| Crystal | Space group | Functional | Highest spin moment in any atom-centred sphere [μ_B] |
|---|---|---|---|
| KNaTcBr6 | P-31c | r2SCAN+rVV10 | 2.20 |